Computed values

Crystal	System	Functional	Remark	C 1s binding energy (referenced to the vacuum level of the adsorbate-free surface, calibrated to one measured line) [eV]
amorphous InGaZnO4 surface at a coverage of 6.9 OH per nm²	C atom (bonded to 2 H and C, and to O of the surface) of intact adsorbed C2H4, coverage 0.86 per nm²	r²SCAN ΔSCF on r²SCAN+rVV10 geometries	its lab check passed, but had no case like this; one small patch, and a learned potential made the glass; the surface is metastable, as it has a lower form; a bond of the surface opens	291.07